formula & symmetry & system & functional & remark & result \\
\hline
Mo3Si & Pm-3n & Ga on Si's site, rich limits set by the pure elements or spontaneous vacancies, ignoring other compounds & r²SCAN & not checked against measurements & Ga impurity formation energy in the Mo-rich limit, referenced to bulk Ga -0.81 eV; Ga impurity formation energy in the Si-rich limit, referenced to bulk Ga 0.52 eV \\
iridium monosilicide (IrSi) & Pnma & Al incorporated on the Si sublattice & r²SCAN & not checked against measurements & heat of solution of aluminum (references: bulk Al and bulk Si) 0.20 eV \\
amorphous HfAl2O5 & - & one N2 molecule, at one cell's lowest site, centred 0.67 Å from the nearest atom of the undisturbed glass, closest contact N to Al 2.02 Å & PBE0-D3(BJ) on r2SCAN+rVV10 geometries & not checked against measurements; a learned potential made the glass; bonds of the glass change; for the intact gas, which may also react with the glass & solution energy E_sol (gas-phase reference, negative = bound) 0.82 eV \\
tantalum disilicide (TaSi2) & P6_222 & Zr incorporated on the Ta sublattice, chemical potentials bounded by the elemental phases or spontaneous vacancy formation, competing compounds not considered & RPBE on r2SCAN geometries & not checked against measurements & Zr impurity formation energy in the Ta-rich limit, referenced to bulk Zr -0.20 eV; Zr impurity formation energy in the Si-rich limit, referenced to bulk Zr -1.53 eV \\
Ni2Si & Pnma & interstitial Ru & optB86b-vdW on r2SCAN geometries & not checked against measurements; it pushes an atom of Ni off its site & solution energy of Ru relative to bulk Ru 2.97 eV \\
La2Si2O7 in non-crystalline form & - & one Ne atom, deepest energy well in a single cell, centered 2.39 Å from the closest atom of the undisturbed matrix, with a closest contact of 2.57 Å between Ne and O & rev-vdW-DF2 on r2SCAN+rVV10 geometries & not checked against measurements; a learned potential made the glass & solution energy E_sol (gas-phase reference, negative = bound) 0.30 eV \\
additional tungsten atom in the amorphous HfO2 matrix & - & charge +6, Fermi level at the gap centre, ⟨lowest-energy site⟩ averaged over the simulation cells & DD-PBE0 on r2SCAN geometries & not checked against measurements; a learned potential made the glass & solution energy referenced to the isolated W atom -6.78 eV \\
an extra Ca atom in borosilicate glass with four B to 15 Si & - & charge +2, Fermi level at mid-gap, mean over cells' lowest sites & HSE06 on r2SCAN geometries & not checked against measurements; the glass is a bond-switching model & solution energy referenced to the isolated Ca atom -3.82 eV \\
an extra Zr atom in amorphous Ru37Ta37N26 & - & relaxed from the largest voids, mean over sites & PBEsol on r2SCAN geometries & not checked against measurements; a learned potential made the glass & solution energy relative to bulk Zr -0.90 eV \\
additional iridium atom in the amorphous Zr2Al2O7 matrix & - & charge +3, Fermi level at the gap centre, ⟨lowest-energy site⟩ averaged over the simulation cells & PBEsol on r2SCAN geometries & not checked against measurements; a learned potential made the glass & solution energy relative to bulk Ir 4.02 eV; solution energy referenced to the isolated Ir atom -4.35 eV \\
nickel monosilicide (NiSi) & Pnma & Sc incorporated on the Ni sublattice & RPBE on r2SCAN geometries & not checked against measurements & heat of solution of scandium (references: bulk Sc and bulk Ni) 1.90 eV \\
W & Pm-3n & P trapped at a vacancy, the lowest of the inequivalent W sites, P next to 10 W, including the vacancy's formation, P taken from PH3 with release of H2 & r2SCAN+rVV10 on rescaled r2SCAN geometries & not checked against measurements & dissolution energy neglecting zero-point vibrations 0.87 eV; solution energy E_sol with r²SCAN ZPE 0.68 eV \\
TaTiN2 & I4_1/amd & Mn incorporated on the N sublattice, chemically ordered alloy & PBEsol on r2SCAN geometries & not checked against measurements & E_sol(Mn) vs. bulk Mn and N2 6.40 eV \\
vanadium(III) nitride (VN) & P-6m2 & Ga incorporated on the vanadium sublattice & RPBE on r2SCAN geometries & not checked against measurements & heat of solution of gallium (references: bulk Ga and bulk V) 4.57 eV \\
an extra Ir atom in amorphous GeO2 & - & charge 0, mean over cells' lowest sites & PBEsol on r2SCAN geometries & not checked against measurements; a learned potential made the glass & solution energy relative to bulk Ir 3.04 eV; solution energy referenced to the isolated Ir atom -5.33 eV \\
hafnium(III) nitride (HfN) & Fm-3m & Pd incorporated on the N sublattice, chemical potentials bounded by the elemental phases or spontaneous vacancy formation, competing compounds not considered & RPBE on r2SCAN geometries & not checked against measurements & Pd impurity formation energy in the Hf-rich limit, referenced to bulk Pd 3.07 eV; Pd impurity formation energy in the N-rich limit, referenced to bulk Pd 3.84 eV \\